Calculated properties

* ThCu2Ge2, film with its surfaces parallel to the (100) planes, thickness ≈ 8 Å, indices referred to the ordered cell: r²SCAN+SOC density of states within about 0.2 eV of the Fermi level 0.466 states/eV per atom